Simulation summary

a-Ga-Zn-O (cation ratio Ga:Zn = 5:1), H atom (neighbours Ga at 1.54 Å (which has 3 O); nearest O at 2.61 and 2.86 Å) at an O vacancy holding one H (charge -1; as H on metal; the missing O was bonded to 3 Ga; nearest metals Ga at 1.8 Å, Ga at 1.8 Å, Ga at 1.9 Å, Zn at 3.6 Å and Ga at 3.6 Å)
functional: DFT (r2SCAN)
remark: such values missed their lab check, which had only other elements; a learned potential made the glass; metals trap two of the electrons
quadrupolar coupling C_Q(²H): 0.079 MHz
EFG asymmetry parameter η: 0.08

a-In-Zn-O (cation ratio In:Zn = 1:2), H atom (neighbours Zn at 1.66 Å (which has 3 O), Zn at 1.82 Å (3 O), Zn at 2.21 Å (3 O); nearest O at 2.81 and 2.91 Å) at an O vacancy holding one H (charge +1; as H on metal; the missing O was bonded to 4 Zn; nearest metals Zn at 1.8 Å, Zn at 1.8 Å, Zn at 2.0 Å, Zn at 2.4 Å and Zn at 3.1 Å)
functional: DFT (r2SCAN)
remark: such values missed their lab check, which had only other elements; a learned potential made the glass
quadrupolar coupling C_Q(²H): 0.053 MHz
EFG asymmetry parameter η: 0.40

amorphous mixed oxide of indium, gallium and zinc in the atomic proportions 3:1:1, H atom (of a hydroxyl; nearest O at 0.991 and 1.72 Å; its O has In at 2.10 Å (which has 6 O), In at 2.11 Å (5 O), In at 2.25 Å (6 O)) at interstitial H (charge +1; as a hydroxyl; nearest metals In at 2.3 Å, In at 2.6 Å, In at 2.7 Å, In at 2.9 Å and In at 3.3 Å)
functional: HSE06 on r²SCAN geometries
remark: such values missed their lab check, which had only other elements; a learned potential made the glass; includes a lasting rearrangement of the glass
quadrupolar coupling C_Q(²H): 0.218 MHz
EFG asymmetry parameter η: 0.07

amorphous mixed oxide of indium, gallium and zinc in the atomic proportions 2:3:1, H atom (neighbours Ga at 1.61 Å (which has 3 O), In at 2.32 Å (5 O); nearest O at 2.54 and 2.80 Å) at an O vacancy holding two H (charge 0; as two H on metals; the missing O was bonded to 1 In and 2 Ga; nearest metals Ga at 1.8 Å, In at 2.2 Å, Ga at 2.4 Å, Ga at 3.4 Å and Ga at 3.8 Å)
functional: HSE06 on r²SCAN geometries
remark: such values missed their lab check, which had only other elements; a learned potential made the glass
quadrupolar coupling C_Q(²H): 0.071 MHz
EFG asymmetry parameter η: 0.26

amorphous Ga-Zn oxide (Ga:Zn = 2:1), H atom (neighbours Zn at 1.69 Å (which has 3 O), Ga at 1.75 Å (4 O); nearest O at 2.48 and 2.64 Å) at an O vacancy holding one H (charge -1; as H on metal; the missing O was bonded to 2 Ga and 2 Zn; nearest metals Ga at 1.8 Å, Zn at 2.1 Å, Zn at 2.1 Å, Ga at 2.4 Å and Ga at 3.3 Å)
functional: HSE06 on r²SCAN geometries
remark: such values missed their lab check, which had only other elements; a learned potential made the glass; metals trap two of the electrons; includes a lasting rearrangement of the glass
quadrupolar coupling C_Q(²H): 0.073 MHz
EFG asymmetry parameter η: 0.23

a-In-Ga-O (cation ratio In:Ga = 2:1), H atom (of a hydroxyl; nearest O at 0.982 and 1.83 Å; its O has In at 2.10 Å (which has 6 O), In at 2.12 Å (6 O)) at interstitial H (charge +1; as a hydroxyl; nearest metals In at 2.5 Å, In at 2.5 Å, In at 2.6 Å, In at 2.9 Å and Ga at 3.0 Å)
functional: HSE06 on r²SCAN geometries
remark: such values missed their lab check, which had only other elements; a learned potential made the glass
quadrupolar coupling C_Q(²H): 0.238 MHz
EFG asymmetry parameter η: 0.08

a-In-Zn-O (cation ratio In:Zn = 5:1), H atom (of a hydroxyl; nearest O at 1.000 and 1.56 Å; its O has In at 2.14 Å (which has 5 O), In at 2.15 Å (6 O)) at interstitial H (charge -1; as a hydroxyl; nearest metals In at 2.6 Å, In at 2.7 Å, In at 2.7 Å, In at 3.0 Å and In at 3.1 Å)
functional: HSE06 on r²SCAN geometries
remark: such values missed their lab check, which had only other elements; a learned potential made the glass; it may ionize in a larger cell; metals trap two of the electrons, and in HSE06 such forms are almost never as stable as charge +1; includes a lasting rearrangement of the glass
quadrupolar coupling C_Q(²H): 0.188 MHz
EFG asymmetry parameter η: 0.08